Simulation summary

Formula  Symmetry  System  Theory  Remark  Formation energy per atom [eV per atom]
Sb4STe5  C2/m  sheet, 1 layer  rSCAN  doubtful: it includes the strain energy of another functional's geometry  -0.12
monoclinic CaIn2Te3S  C2  -  HSE06 hybrid DFT  -  -0.81
monoclinic SrLaF5 (strontium lanthanum fluoride)  C2/c  -  AM05  doubtful: it includes the strain energy of another functional's geometry  -4.06
triclinic SrAs2S4  P1  -  MACE-MPA-0 (machine-learned potential)  -  -0.68
monoclinic ordered TaWS3.5Se0.5  Cm  two-dimensional crystal, number of layers: 1  MACE-MPA-0 (machine-learned potential)  doubtful: it includes the strain energy of another functional's geometry  -0.91
CdSnSb2  I-42d  -  BEEF-vdW  doubtful: it includes the strain energy of another functional's geometry  -0.02
Mg6Se4TeS  Cm  -  SevenNet-0 (machine-learned potential)  -  -1.21
orthorhombic BaS3 (barium sulfide)  Aea2  -  DFT-LDA  doubtful: it includes the strain energy of another functional's geometry  -1.18
Ba2OsRhO6  R-3  -  r2SCAN meta-GGA  -  -1.95
PuPd2Si2  I4/mmm  -  DFT (PBEsol)  not the ground state  -0.83
triclinic ordered Mg0.5Zn1.5GaPN4  P1  -  r²SCAN+D3(BJ)-ATM  -  -0.72
orthorhombic WSO2  Cmmm  -  vdW-DF2  doubtful: it includes the strain energy of another functional's geometry  -1.50
Sc6GeTe3S2  C2  -  r2SCAN meta-GGA  -  -1.52
hexagonal ScFeSi (scandium iron silicide)  P-62m  -  OFR2  doubtful: it includes the strain energy of another functional's geometry  -0.59
monoclinic Sc2Zr2O7 (scandium zirconium oxide)  C2/m  -  optB88-vdW  -  -3.69
orthorhombic UMoC2 (uranium molybdenum carbide)  Pnma  -  SCAN+rVV10  doubtful: it includes the strain energy of another functional's geometry  -0.29